Computed values

We ran r²SCAN on Th3Ni2B2C3 (space group No. 139) and found that its interband ε2 (3 eV) is 9.1 and its interband ε2 (5 eV) is 7.7.